Calculated properties

monoclinic (P21/c) Hf$_{0.5}$Zr$_{0.5}$O$_{2}$ where Sc occupies 6.25% of the cation sites and Cl occupies 3.12% of the anion sites, σ = 0, single SQS configuration, Hf$_{15}$Zr$_{15}$Sc$_{2}$O$_{62}$Cl$_{2}$ / r²SCAN (remark: not checked against measurements) / energy relative to the polar o-phase (Pca2_1) -58.3 meV per formula unit